DFT results

crystal & symmetry & system & method & remark & result \\
\hline
C_Se point defect in suspended monolayer InSe & - & - & rev-vdW-DF2 & a lower state was found; such values missed their lab check & transition level above valence band (+2/+1) -0.40 eV; transition level below conduction band (+2/+1) 1.87 eV; transition level relative to the vacuum level (+2/+1) -6.56 eV \\
interstitial O in amorphous InGaZnO4 & - & at a site where it rests at charge 0 as a peroxide ion, with O bonded to Zn at 1.95 Å, Zn at 2.06 Å, and O bonded to Ga at 1.90 Å, In at 2.32 Å & HSE06 hybrid DFT & a learned potential made the glass; not checked against measurements, and a related check on crystals missed; one site in one model & transition level above valence band (0/-2) 1.75 eV \\
diamond cubic silicon & - & Ge–vacancy complex (Ge$_\text{Si}$–V$_\text{Si}$), energetically preferred configuration in each charge state & r2SCAN meta-GGA & the spin is unsure & transition level above valence band (+1/0) 0.06 eV; pressure coefficient of the transition level's height above the valence band (+1/0) -69 meV/GPa; pressure coefficient of the transition level's depth below the conduction band (+1/0) 52 meV/GPa \\
an extra La atom in amorphous LaAlO3 & - & mean over cells' lowest sites & r2SCAN+rVV10 on r2SCAN geometries & not checked against measurements; a learned potential made the glass; charge or spin leaves the guest in some cells & transition level above valence band (+3/+2) 3.21 eV \\
interstitial Sn inside the layer in free-standing monolayer 1T-SnS2 & - & - & r2SCAN+rVV10+SOC & the same atoms are lower as another defect; such values missed their lab check & transition level above valence band (+2/+1) 0.86 eV; transition level below conduction band (+2/+1) 1.09 eV; transition level relative to the vacuum level (+2/+1) -6.25 eV; transition level above valence band (+1/0) 1.35 eV; transition level below conduction band (+1/0) 0.61 eV; transition level relative to the vacuum level (+1/0) -5.76 eV \\
anatase titania & - & Ti-site Al (Al$_\text{Ti}$) & HSE06 hybrid DFT & the carriers may be the host's own; a charge may not be stable; the host's gap is unsure; not checked against measurements & transition level above valence band (+3/+2) 0.83 eV; transition level below conduction band (+3/+2) 2.85 eV \\
baddeleyite-type hafnia & - & Sr–H complex (Sr$_\text{Hf}$–H$_\text{i}$), M$_{tot}$ = 1 μ_B at q = 0, M$_{tot}$ = 0 μ_B at q = -1 & DD-r2SCAN & one charge is never the lowest (negative U) & transition level above valence band (0/-1) 1.39 eV; transition level below conduction band (0/-1) 5.19 eV \\
substitutional Co on the W site in freestanding 2H-WSe$_2$ monolayer & - & - & rev-vdW-DF2 & such values missed their lab check & transition level above valence band (+1/0) 0.25 eV; transition level below conduction band (+1/0) 1.34 eV; transition level relative to the vacuum level (+1/0) -5.06 eV; transition level above valence band (0/-1) 1.26 eV; transition level below conduction band (0/-1) 0.34 eV; transition level relative to the vacuum level (0/-1) -4.05 eV \\
ordered In$_{0.75}$Al$_{0.25}$As & P$\bar{4}$3m & In-site Si (Si$_\text{In}$), chemically ordered alloy & HSE06 + a hydrogenic model with r2SCAN's band mass & spin-orbit coupling matters here, and is left out; this method missed its lab check & transition level above valence band (+1/0) 1.04 eV; transition level below conduction band (+1/0) 0.00 eV \\
ordered Ge$_{0.25}$Si$_{0.75}$ & P$\bar{4}$m2 & Ge-site Ir (Ir$_\text{Ge}$), chemically ordered alloy & G0W0 from r2SCAN + r2SCAN relaxation energies & spin-orbit coupling matters here, and is left out; less sure for a partly filled d or f shell; a charge may not be stable; not converged with the cell's size; not checked against measurements & transition level above valence band (0/-1) 0.89 eV \\
zinc blende cadmium sulphide & - & S-site N (N$_\text{S}$) & G0W0 from r2SCAN + r2SCAN relaxation energies & not converged with the cell's size; not checked against measurements & transition level above valence band (0/-1) 0.64 eV \\
free-standing 2H-MoS$_2$ monolayer with an adsorbed B atom & - & - & r2SCAN+rVV10+SOC & the same atoms are lower as another defect; such values missed their lab check & transition level above valence band (+1/0) 0.86 eV; transition level below conduction band (+1/0) 0.87 eV; transition level relative to the vacuum level (+1/0) -5.26 eV; transition level above valence band (0/-1) 1.82 eV; transition level below conduction band (0/-1) -0.09 eV; transition level relative to the vacuum level (0/-1) -4.31 eV \\